First-principles data

According to r²SCAN, an arsenic–chlorine defect pair (As_Si–Cl_C) in 4H-silicon carbide (4H, q = +2, Si site with 4 C at 1.89–1.90 Å and C site with 4 Si at 1.89 Å) (remark: such values missed their lab check) has a C 1s ΔBE (initial state, defective minus perfect crystal, 2-atom average at 2.2 Å from the defect center) of 1.18 eV, an initial-state C 1s core-level shift ΔEB with respect to the perfect crystal for the atom at 2.3 Å from the defect centre of 1.44 eV, a Si 2p ΔBE (initial state, defective minus perfect crystal, 3-atom average at 3.0 Å from the defect center) of 1.64 eV, a C 1s ΔBE (initial state, defective minus perfect crystal, 2-atom average at 3.4 Å from the defect center) of 1.04 eV, a Si 2p ΔBE (initial state, defective minus perfect crystal, 2-atom average at 3.5 Å from the defect center) of 0.64 eV and a Si 2p ΔBE (initial state, defective minus perfect crystal, 2-atom average at 3.6 Å from the defect center) of 0.56 eV.